LuMoN3 [No. 40] / GGA-PBEsol / onset of strong absorption (10 per μm) 1.788 eV / reflectance at 589 nm 33.43 % / refractive index at 589 nm 3.574 / extinction coefficient at 589 nm 0.745 / refractive index at 193 nm 2.013 / extinction coefficient at 193 nm 1.793